First-principles data

DFT-PBEsol run on CsPSO2 (Immm) (remark: doubtful) finished: hole mass (harmonic mean over directions) = 2.654 m_e